{"formula": "Ni5 Pt3 Si8", "sg": "Pm", "case": "neutral vacancy on the Si sublattice (site 1 of 8), 32-atom cell, from the pure elements", "xc": "DFT-PBE", "E_f [eV]": 1.26}
{"formula": "ordered LaCl1.5I1.5", "sg": "Amm2", "case": "neutral interstitial La, 24-atom cell, from the pure elements", "xc": "vdW-DF2", "remark": "doubtful: it includes the strain energy of another functional's geometry", "E_f [eV]": 2.42}
{"formula": "rutile iridium oxide", "case": "neutral H in an interstitial position, 24-atom cell, Ir-rich", "xc": "MACE-MPA-0 (machine-learned potential)", "E_f [eV]": -0.22}
{"formula": "O7 Sc1 Si2 Y1", "sg": "C2", "case": "neutral vacancy on the O sublattice (site 2 of 4), 33-atom cell, from the pure elements", "xc": "SevenNet-0 (machine-learned potential)", "E_f [eV]": 6.57}
{"formula": "Mo1 S2 Se2 W1", "sg": "P3m1", "case": "neutral vacancy on the S sublattice (site 1 of 4), 36-atom cell, from the pure elements", "xc": "PET-OMat-S+D3(BJ) (machine-learned potential)", "E_f [eV]": 3.50}
{"formula": "SrCaAl2O6", "sg": "P4/mmm", "case": "neutral O vacancy (site 1 of 2), 30-atom cell, from the pure elements", "xc": "DFT-PBE", "E_f [eV]": -0.27}
{"formula": "Hf1 Se1 Te1", "case": "neutral vacancy on the Te sublattice in a sheet, 48-atom cell, from the pure elements", "xc": "DFT-PBE", "remark": "doubtful: it includes the strain energy of another functional's geometry", "E_f [eV]": 2.20}
{"formula": "Bi2 K1", "sg": "Fd-3m", "case": "neutral vacancy on the Bi sublattice, 24-atom cell, Bi-rich", "xc": "DFT (LDA)", "remark": "doubtful: it includes the strain energy of another functional's geometry", "E_f [eV]": 1.14}
{"formula": "magnesium metagermanate", "sg": "C2/m", "case": "neutral vacancy on the Mg sublattice, 30-atom cell, from the pure elements", "xc": "MACE-MPA-0 (machine-learned potential)", "E_f [eV]": 9.00}
{"formula": "Cd1 Mg1 O3 Zn1", "sg": "P3m1", "case": "neutral Li in an interstitial position, 24-atom cell, from the pure elements", "xc": "r²SCAN+D4", "E_f [eV]": 1.97}
{"formula": "W2Se3Te", "sg": "Cm", "case": "neutral W-on-Te antisite, 24-atom cell, from the pure elements", "xc": "DFT (LDA)", "remark": "doubtful: it includes the strain energy of another functional's geometry", "E_f [eV]": 5.03}
{"formula": "S1 Se1 Sn2 Te2", "sg": "P3m1", "case": "neutral vacancy on the Te sublattice (site 2 of 2), 24-atom cell, from the pure elements", "xc": "DFT (LDA)", "E_f [eV]": 0.50}
{"formula": "TaWN2", "sg": "Pmm2", "case": "neutral Ta vacancy, 32-atom cell, from the pure elements", "xc": "DFT-PBEsol", "E_f [eV]": 0.16}
{"formula": "Ag2 Bi1 Li4 Sb1", "sg": "P4/nmm", "case": "neutral vacancy on the Ag sublattice (next to 8 Li and 4 Sb), 32-atom cell, from the pure elements", "xc": "PBE+D3(BJ)", "remark": "doubtful: it includes the strain energy of another functional's geometry", "E_f [eV]": 0.47}
{"formula": "rutile tin dioxide", "case": "neutral vacancy on the O sublattice, 24-atom cell, Sn-rich", "xc": "DFT-PBE", "remark": "doubtful: it includes the strain energy of another functional's geometry", "E_f [eV]": 1.47}
{"formula": "ZrTiS4", "sg": "P21/m", "case": "neutral S interstitial, 24-atom cell, from the pure elements", "xc": "SCAN", "remark": "doubtful: it includes the strain energy of another functional's geometry", "E_f [eV]": 2.36}
{"formula": "ordered CoGe0.25Si0.75", "sg": "R3", "case": "neutral Si-on-Ge antisite defect, 32-atom cell, from the pure elements", "xc": "PBE+rVV10L", "remark": "doubtful: it includes the strain energy of another functional's geometry", "E_f [eV]": -0.85}
{"formula": "MnHfO3", "sg": "R3c", "case": "neutral Hf-on-Mn antisite, 40-atom cell, from the pure elements", "xc": "WC", "remark": "doubtful: it includes the strain energy of another functional's geometry", "E_f [eV]": -1.06}
{"formula": "InTe", "sg": "P-6m2", "case": "neutral Te vacancy (site 1 of 2), 32-atom cell, Te-rich", "xc": "PBE+D3(BJ)", "remark": "doubtful", "E_f [eV]": 2.17}
{"formula": "ordered Sn0.5Ge0.5O2", "sg": "Pmn21", "case": "neutral vacancy on the O sublattice (next to 3 Ge), 24-atom cell, from the pure elements", "xc": "MACE-MPA-0 (machine-learned potential)", "E_f [eV]": 4.24}
{"formula": "Hf2Se3Te", "sg": "P21/m", "case": "neutral Hf vacancy (next to 6 Se), 24-atom cell, from the pure elements", "xc": "SevenNet-0+D3(BJ) (machine-learned potential)", "E_f [eV]": 5.59}
{"formula": "ordered Ge0.5Si2.5N4", "sg": "I-4", "case": "neutral Ge-on-Si antisite defect (site 2 of 2), 28-atom cell, from the pure elements", "xc": "LAK", "remark": "doubtful: it includes the strain energy of another functional's geometry", "E_f [eV]": 2.53}
{"formula": "W2MoS5Te", "sg": "Cm", "case": "neutral S vacancy (site 1 of 5), 27-atom cell, from the pure elements", "xc": "DFT-r2SCAN", "remark": "doubtful: it includes the strain energy of another functional's geometry", "E_f [eV]": 2.94}
{"formula": "ordered Sn1.5Ge1.5N4", "sg": "R-3m", "case": "neutral Sn-on-Ge antisite defect, 28-atom cell, from the pure elements", "xc": "rSCAN", "remark": "doubtful: it includes the strain energy of another functional's geometry", "E_f [eV]": 0.37}